First-principles data

1. orthorhombic AgGaSeTe (I212121, orthorhombic): PBEsol (remark: without LO-TO splitting) highest-frequency Γ mode without LO–TO splitting 222 cm⁻¹
2. monoclinic SnMoTe4 (Cm, monoclinic): LDA (remark: without LO-TO splitting) highest-frequency Γ mode without LO–TO splitting 225 cm⁻¹
3. orthorhombic potassium telluride (Cmcm, orthorhombic): PBEsol (remark: without LO-TO splitting) highest-frequency Γ mode without LO–TO splitting 144 cm⁻¹
4. A15 V3Au (Pm-3n, cubic): LDA lowest zone-center optical phonon frequency (negative if imaginary) 85.16 cm⁻¹
5. tetragonal Y6Pd2Li3Ag (I4mm, tetragonal): MACE-MPA-0 (machine-learned potential) modulus of rigidity (Hill average) 23.34 GPa, Hill Young's modulus EH 59.78 GPa, highest Γ-point phonon frequency of the simulation cell 296.4 cm⁻¹, alloy formation enthalpy from the P4/mmm parent compounds Y3PdAg2 and Y3PdLi2 -6.549 meV atom⁻¹, polycrystalline Poisson's ratio ν (Hill average) 0.281, aggregate compressional wave velocity VP 3.887 km s⁻¹
6. GaIn2AlN4 (Cmmm), on the lattice of ScIn2AlN4: SevenNet-0 (machine-learned potential) (remark: without LO-TO splitting) highest-frequency Γ mode without LO–TO splitting 614 cm⁻¹
7. rhombohedral SnCd3Se2Te2 (R3m, rhombohedral): r2SCAN+rVV10 average volume per atom 26 Å3/atom
8. monoclinic Al2B2SbAs3 (Cm, monoclinic): HISS (remark: doubtful) theoretical minimum vertical band gap 0.407 eV
9. rhombohedral ordered Ga0.4Al0.6P0.6As0.4 (R3m, rhombohedral), ε_biax = -1% in the (0001) plane: r2SCAN+rVV10 ΔE vs. the undeformed cell 2.607 meV atom⁻¹, average in-plane stress (tensile positive) -1.997 GPa
10. HgMn3SeTe3 (P3m1), on the lattice of HgZn3SeTe3: r2SCAN (remark: without LO-TO splitting) highest-frequency Γ mode without LO–TO splitting 247 cm⁻¹
11. trigonal SrOsIrSe6 (P312, trigonal): HSE06 compression modulus 85 GPa
12. monoclinic ordered CuAlSe0.5S1.5 (C2, monoclinic): PBEsol lowest zone-center optical phonon frequency (negative if imaginary) 72.49 cm⁻¹